Simulation summary

gas-phase reaction GeCl3(StBu) → GeCl3 + StBu by CCSD(T)//PBE0-D3(BJ) (remark: not checked against measurements) -> BDE_298 306.8 kJ/mol
gas-phase reaction Ti(NH2)3(NMe2) → Ti(NH2)3 + NMe2 by ωB97M-V//PBE0-D3(BJ) (remark: not checked against measurements; unsure, as CCSD(T) disagrees) -> BDE_298 296.3 kJ/mol, reaction Gibbs free energy at 298 K and 1 bar 242 kJ/mol, reaction Gibbs free energy at 500 K and 1 bar 205 kJ/mol, reaction Gibbs free energy at 700 K and 1 bar 168 kJ/mol
gas-phase reaction BBr2 → BBr + Br by r2SCAN-D4//PBE0-D3(BJ) (remark: not checked against measurements) -> BDE_298 311.9 kJ/mol
gas-phase reaction SbMe2(SiMe3) → SbMe2 + SiMe3 by PBE0-D3(BJ) -> BDE_298 246.1 kJ/mol, entropy of reaction, ΔS$_{rxn}$ (T = 298 K, P = 1 bar) 167 J/(mol K)
gas-phase reaction BCl(OH)2 → B(OH)2 + Cl by PBE0-D3(BJ) (remark: not checked against measurements) -> BDE_298 502.3 kJ/mol, entropy of reaction, ΔS$_{rxn}$ (T = 298 K, P = 1 bar) 137 J/(mol K)
gas-phase reaction NbCl2 → NbCl + Cl by r2SCAN-D4//PBE0-D3(BJ) (remark: not checked against measurements) -> BDE_298 487.6 kJ/mol
the gas-phase reaction Ca(dmamp)2 → Ca(dmamp) + dmamp, dmamp: 1-dimethylamino-2-methyl-2-propoxo by ωB97M-V//PBE0-D3(BJ) (remark: not checked against measurements) -> BDE_298 464.3 kJ/mol, reaction Gibbs free energy at 298 K and 1 bar 404 kJ/mol, reaction Gibbs free energy at 500 K and 1 bar 360 kJ/mol, reaction Gibbs free energy at 700 K and 1 bar 316 kJ/mol
gas-phase reaction HfCl3(OiPr) → HfCl2(OiPr) + Cl by CCSD(T)//PBE0-D3(BJ) (remark: not checked against measurements) -> BDE_298 509.3 kJ/mol
gas-phase reaction MoCl3 → MoCl2 + Cl by PBE0-D3(BJ) -> BDE_298 385.0 kJ/mol, entropy of reaction, ΔS$_{rxn}$ (T = 298 K, P = 1 bar) 135 J/(mol K)
gas-phase reaction Si(NMe2)3(O2CH) → Si(NMe2)3 + O2CH by ωB97M(2)//PBE0-D3(BJ) (remark: not checked against measurements) -> BDE_298 533.4 kJ/mol
gas-phase reaction SbI → Sb + I by PBE0-D3(BJ) -> BDE_298 211.5 kJ/mol, entropy of reaction, ΔS$_{rxn}$ (T = 298 K, P = 1 bar) 93 J/(mol K)
gas-phase reaction Zn(tBu)Cl → ZnCl + tBu by PBE0-D3(BJ) (remark: the same calculation in ωB97M-V missed its lab check) -> BDE_298 239.0 kJ/mol, entropy of reaction, ΔS$_{rxn}$ (T = 298 K, P = 1 bar) 184 J/(mol K)
gas-phase reaction AlBr3(OH2) → AlBr3 + H2O by r2SCAN-D4//PBE0-D3(BJ) (remark: this method missed its lab check) -> BDE_298 106.8 kJ/mol
gas-phase reaction Hf(NH2)3(NMe2) → Hf(NH2)2(NMe2) + NH2 by CCSD(T)//PBE0-D3(BJ) (remark: not checked against measurements; a structure keeps a stray imaginary mode) -> BDE_298 438.4 kJ/mol
gas-phase reaction YCp2(vinyl) → YCp2 + vinyl by PBE0-D3(BJ) (remark: not checked against measurements) -> BDE_298 330.5 kJ/mol, entropy of reaction, ΔS$_{rxn}$ (T = 298 K, P = 1 bar) 172 J/(mol K)
gas-phase reaction ScCp2I → ScCp2 + I by CCSD(T)//PBE0-D3(BJ) (remark: not checked against measurements) -> BDE_298 364.7 kJ/mol